DFT results

Ta₃W₃C₂N₄ (space group P3m1), neutral N vacancy (site 1 of 4), 48-atom host supercell | HSE | density of states within about 0.4 eV of the Fermi level: 0.176 states/eV per atom
Sc₂RhZn (space group Fm-3m) | LDA | density of states within about 0.4 eV of the Fermi level: 0.627 states/eV per atom
Nb₂RhS₆, 2D sheet | HSE | density of states within about 0.4 eV of the Fermi level: 0.183 states/eV per atom
Mg14InSn (space group P4/mmm) | AM05 | density of states within about 0.4 eV of the Fermi level: 0.416 states/eV per atom
HfTi2NbN4 (space group Cmmm) | GGA-PBEsol | density of states within about 0.4 eV of the Fermi level: 0.407 states/eV per atom
MnPd₃ (space group P6₃/mmc), neutral He at an interstitial site, 24-atom host supercell | GGA-PBEsol | density of states within about 0.4 eV of the Fermi level: 1.018 states/eV per atom | spin polarisation near the Fermi level: 15.48 % | net spin moment of the cell: 27.5 μB | largest spin moment on one atom: 3.927 μB
La₆NbO₁₂ (space group R-3), substitutional Sr on the La site, on 1 of 12 sublattice sites | HSE (remark: doubtful: the run may have ended in a false, metastable or unconverged electronic or spin state) | density of states within about 0.4 eV of the Fermi level: 0.704 states/eV per atom
B1 hafnium carbide, substitutional Pd on the Hf site, with 6.25% palladium | r²SCAN | density of states within about 0.4 eV of the Fermi level: 0.139 states/eV per atom
Sc₅Si₃ (space group P6₃/mcm), substitutional Rh on the Sc site (8-fold site), on 1 of 20 sublattice sites | HSE | density of states within about 0.4 eV of the Fermi level: 0.448 states/eV per atom
La₂Cu₃ZnAl₄ (space group P-4m2) | r2SCAN+rVV10+SOC | density of states within about 0.4 eV of the Fermi level: 0.532 states/eV per atom
Y₂CrFe (space group R3m), substitutional Mn on the Cr site, on 1 of 7 sublattice sites | r2SCAN+rVV10 | density of states within about 0.4 eV of the Fermi level: 0.977 states/eV per atom
Pd8AuSn6 (space group R-3) | HSE | density of states within about 0.4 eV of the Fermi level: 0.326 states/eV per atom
AgGa₂Se₄ (space group I-4), substitutional Ge on the Ga site (site 1 of 2), on 1 of 10 sublattice sites | HSE (remark: doubtful: it relaxed to a cell whose proportions differ from the given one's by over 8%) | density of states within about 0.4 eV of the Fermi level: 0.493 states/eV per atom
Co₃BSn (space group Pm-3m), neutral Sn vacancy, 35-atom host supercell | WC | density of states within about 0.4 eV of the Fermi level: 0.958 states/eV per atom | spin polarisation near the Fermi level: -12.24 % | net spin moment of the cell: 3.293 μB | largest spin moment on one atom: 0.262 μB
Ba₂Ti₆O₁₃ (space group C2/m), substitutional Y on the Ba site, on 1 of 4 sublattice sites | HSEsol (remark: doubtful: the cell isn't fully relaxed) | density of states within about 0.4 eV of the Fermi level: 0.132 states/eV per atom
Ag3In4Sn (space group P3m1) | TASK (remark: doubtful) | density of states within about 0.4 eV of the Fermi level: 0.327 states/eV per atom